Computed values

the aqueous oxidation of the Si-Ge bond of SiH-Ge at a corner of a ten-atom cage cut from silicon and capped with H, as on a (111) face, with Si elsewhere (a cluster model of SiGe) by H2O2 (with 3 extra water molecules treated explicitly, 1 mol L⁻¹ etchant, oxidation via a multistep mechanism) was studied in LC-ωPBE-D3(BJ)/SMD//B3LYP-D4 (remark: this method missed its lab check; ωB97M-V's barriers for Ge and SiGe are far above those from measured etch rates), where its Gibbs energy barrier at 25 °C (largest rise from the reactants or any minimum reached first) equals 165.8 kJ/mol and its log10 of the Eyring rate per bond in s⁻¹ (25 °C, 1 mol/L of etchant) equals -16.3.
Within r2SCAN-D4/SMD//B3LYP-D4, the aqueous oxidation of the Si-H bond of Si(OH)-H on an edge of a ten-atom cage cut from silicon and capped with H, as on a (100) face (a cluster model of silicon) by H2O2 (with 3 extra water molecules treated explicitly, 1 mol L⁻¹ etchant, oxidation via a multistep mechanism) (remark: this method missed its lab check) is found to have a Gibbs energy barrier at 25 °C (largest rise from the reactants or any minimum reached first) of 67.3 kJ/mol and a log10 of the Eyring rate per bond in s⁻¹ (25 °C, 1 mol/L of etchant) of 1.0.
Within ωB97M-V/SMD//B3LYP-D4, the NH3-promoted aqueous-phase hydrolysis of the In-O linkage in the In(OH)2(H2O)-OIn(OH)2(H2O) cluster representing In2O3 (1 M etchant, +3 explicit H2O, hydrolytic cleavage) (remark: this method missed its lab check; the metal has fewer neighbors than in many solids, so may react far more easily than its film; the metal may hold too few waters; ωB97M-V's barriers on metals are below measured ones; forms with a further bridge, which can be much lower, were left out) is found to have a Gibbs energy barrier at 25 °C (largest rise from the reactants or any minimum reached first) of 37.8 kJ/mol and a log10 of the Eyring rate per bond in s⁻¹ (25 °C, 1 mol/L of etchant) of 6.2.
the aqueous etch step in which HF2⁻ breaks the Si-O bond of the Al-silicate cluster Si(OH)3-OAl(OH)2(H2O) (3 additional explicit H₂O, etchant at 1 mol L⁻¹, associative reaction path) was studied in r2SCAN-D4/SMD//B3LYP-D4 (remark: this method missed its lab check; the metal has fewer neighbors than in many solids, so may react far more easily than its film; the metal may hold too few waters; forms with a further bridge, which can be much lower, were left out), where its Gibbs energy barrier at 25 °C (largest rise from the reactants or any minimum reached first) equals 54.1 kJ/mol and its log10 of the Eyring rate per bond in s⁻¹ (25 °C, 1 mol/L of etchant) equals 3.3.
Si-N bond scission by aqueous HF in Si(NH2)2F-NH2 (a model cluster for Si3N4) (3 additional explicit water molecules, 1 M etchant, associative pathway, not the lowest path found) was studied in LC-ωPBE-D3(BJ)/SMD//B3LYP-D4 (remark: this method missed its lab check; ωB97M-V's Si-N barriers are far below those from measured etch rates), where its Gibbs energy barrier at 25 °C (largest rise from the reactants or any minimum reached first) equals 45.9 kJ/mol.
the aqueous oxidation of the Si-Si bond of SiH(GeH3)2-SiH3 (a cluster model of SiGe) by peracetic acid (3 extra explicit waters, c(etchant) = 1 mol/L, oxidation in one step) was studied in r2SCAN-D4/SMD//B3LYP-D4 (remark: this method missed its lab check), where its Gibbs energy barrier at 25 °C (largest rise from the reactants or any minimum reached first) equals 74.1 kJ/mol and its log10 of the Eyring rate per bond in s⁻¹ (25 °C, 1 mol/L of etchant) equals -0.2.
Within LC-ωPBE-D3(BJ)/SMD//B3LYP-D4, Si–N bond cleavage in Si(NH2)3-N(CH3)SiH3 (a cluster model of SiCN) by HF2⁻ in aqueous solution (3 additional explicit H₂O, etchant at 1 mol L⁻¹, associative reaction path) (remark: this method missed its lab check; probably overstates the barrier, as another protonated group would leave first; ωB97M-V's Si-N barriers are far below those from measured etch rates) is found to have a Gibbs energy barrier at 25 °C (largest rise from the reactants or any minimum reached first) of 59.7 kJ/mol and a log10 of the Eyring rate per bond in s⁻¹ (25 °C, 1 mol/L of etchant) of 2.3.
SiO2 etching by aqueous HF2⁻ plus NH4⁺ (cluster Si(OH)3-OSi(OH)3, Si-O bond broken) (1 M pre-complexed etchant, +3 explicit H2O, associative route, alternative to the lowest route found) was studied in LC-ωPBE-D3(BJ)/SMD//B3LYP-D4 (remark: this method missed its lab check), where its Gibbs energy barrier at 25 °C (largest rise from the reactants or any minimum reached first) equals 46.9 kJ/mol.